First-principles data

Within PBEsol+D3(BJ), PbMg4TeS2Se2 (space group No. 8) (remark: doubtful: it includes the strain energy of another functional's geometry) is found to have an E_form of -1.11 eV/atom.
Within PET-OMAD-S (machine-learned potential), Cd5S3SeTe (space group Imm2) is found to have an E_form of -0.55 eV/atom.
RuIr2Zn6Pd3 (space group Cmmm) was studied in r²SCAN, where its E_form equals -0.36 eV/atom.
HfMgAl2 (space group No. 123) was studied in r²SCAN, where its E_form equals -0.30 eV/atom.
Within vdW-DF-cx, Ge2Si3 (space group Cm) (remark: doubtful: it includes the strain energy of another functional's geometry) is found to have an E_form of 0.02 eV/atom.
Within PET-OMat-S (machine-learned potential), ordered Cd0.4Hg0.6S0.6Se0.4 (space group No. 44) is found to have an E_form of -0.33 eV/atom.
SrZn3Si (space group No. 107) was studied in PBEsol+D3(BJ), where its E_form equals -0.34 eV/atom.
Within SevenNet-l3i5 (machine-learned potential), Al5BiAs2Se3 (space group No. 25) is found to have an E_form of -0.50 eV/atom.
CsPbBiI6 (space group No. 149) was studied in LDA (remark: doubtful: it relaxed to a cell whose proportions differ from the given one's by over 8%), where its E_form equals -1.07 eV/atom.
Within HSE06, Rb2TeCl2Br4 (space group No. 87) is found to have an E_form of -1.21 eV/atom.
Cs2LiInCl6 (space group No. 164) was studied in r²SCAN, where its E_form equals -1.97 eV/atom.
Within LDA, ZrSn5N8 (space group No. 166) is found to have an E_form of -0.38 eV/atom.
ScCuSe2 (space group C2/m) was studied in PBEsol, where its E_form equals -1.13 eV/atom.
Within PBEsol, V2Ir3Ga (space group No. 123) is found to have an E_form of -0.49 eV/atom.
ZrPdSn (space group No. 186) was studied in LAK, where its E_form equals -0.65 eV/atom.
Ba2Se3 (space group No. 36) was studied in WC, where its E_form equals -1.60 eV/atom.
Within RPA@r2SCAN, ordered Al0.5Ga0.5O (space group No. 9) is found to have an E_form of -2.27 eV/atom.
Within r2SCAN+rVV10, La2AgCu (space group Amm2) is found to have an E_form of -0.16 eV/atom.
Within PET-OMAD-S (machine-learned potential), Mo5NbRh2 (space group P-4m2) is found to have an E_form of -0.05 eV/atom.
Within SevenNet-0+D3(BJ) (machine-learned potential), ThSeF2 (space group No. 59) is found to have an E_form of -3.21 eV/atom.
CuYCl4 (space group No. 82) was studied in r²SCAN, where its E_form equals -1.80 eV/atom.
PbSnSSe (space group P2/m) was studied in r²SCAN, where its E_form equals -0.53 eV/atom.
Within PBEsol, CaAsN (space group P21/m) is found to have an E_form of -0.71 eV/atom.
Within PBEsol, InLuZn (space group No. 189) is found to have an E_form of -0.39 eV/atom.
TiMoTaSe6 (space group No. 156) was studied in r2SCAN+rVV10, where its E_form equals -0.89 eV/atom.
Within LDA, Ta2Pd3Ag (space group No. 99) is found to have an E_form of -0.27 eV/atom.
Ag2InScO4 (space group No. 164) was studied in MACE-MPA-0+D3(BJ) (machine-learned potential), where its E_form equals -1.82 eV/atom.
Within PBEsol, Ti4Ru (space group No. 87) is found to have an E_form of -0.32 eV/atom.
Within LDA, MoAs2 (space group No. 12) (C2 before optimization) (remark: doubtful: it includes the strain energy of another functional's geometry) is found to have an E_form of -0.31 eV/atom.
Within GAM, HfZr2MoN4 (space group No. 47) is found to have an E_form of -0.66 eV/atom.
CrMn2Pt (space group No. 123) was studied in PBEsol (remark: doubtful), where its E_form equals -0.16 eV/atom.
BaTl2S4 (space group No. 66) was studied in HSE06, where its E_form equals -0.84 eV/atom.